1. Si(OEt)4 adsorbed on amorphous SiO2 with 4.1 Si-CH3 per nm², coverage 0.69 per nm², intact: r2SCAN+rVV10 (remark: not checked against measurements; one small patch, and a learned potential made the glass) E_slab+ads − E_slab − E_ads,free -0.78 eV